{"compound": "interstitial H near the GeO₂/Ge(110) interface", "system": "host a-GeO₂, depth from interface 2: 4.8 Å, bonded neighbors: 1 O at q = +1, 1 O at q = -1", "method": "HISS", "remark": "one site in one model; a metastable level in HSE06; the H stays a proton, with its electrons on the stack's own atoms; its depth differs with its charge; the same calculation in HSE06 missed its lab check", "0/-1 CTL with respect to the VBM of Ge [eV]": 0.66}
{"compound": "interstitial H near the SiO₂/Ge(001) interface", "system": "host a-SiO₂, depth from interface 2: 0.4 Å, bonded neighbors: 1 O at q = +1, 1 O at q = -1", "method": "TASK", "remark": "one site in one model; a metastable level in HSE06; the H stays a proton, with its electrons on the stack's own atoms; the same calculation in HSE06 missed its lab check", "+1/0 CTL with respect to the VBM of Ge [eV]": 0.73}
{"compound": "interstitial H near the Al₂O₃/Ge(001) interface", "system": "upper (001) Ge/Al₂O₃ face, interface 1, 3.9 Å into Ge, bonded to 2 Ge (charge +1) or 1 Ge (charge -1)", "method": "TASK", "remark": "one site in one model; a metastable level in HSE06; the same calculation in HSE06 missed its lab check", "+1/0 CTL with respect to the VBM of Ge [eV]": 0.31, "0/-1 CTL with respect to the VBM of Ge [eV]": 0.35}
{"compound": "germanium vacancy close to the Ge(001)/HfO₂ interface", "system": "in Ge, 1.8 Å from interface 1 (upper Ge(001) face in contact with HfO₂), site coordinated by 4 Ge", "method": "hybrid DFT (HSE06)", "remark": "one site in one model; a metastable level; includes a wider rearrangement of the stack; not converged with the cell's size; this method missed its lab check", "0/-1 CTL with respect to the VBM of Ge [eV]": 0.05, "trap level depth Ec − Et for the 0/-1 transition, relative to Ec of germanium [eV]": 0.61, "(0/-1) charge transition level above the VBM of amorphous HfO₂ [eV]": 1.92, "EC − Et (0/-1, a-HfO₂) [eV]": 3.63, "-1/-2 CTL with respect to the VBM of Ge [eV]": 0.35, "trap level depth Ec − Et for the -1/-2 transition, relative to Ec of germanium [eV]": 0.32}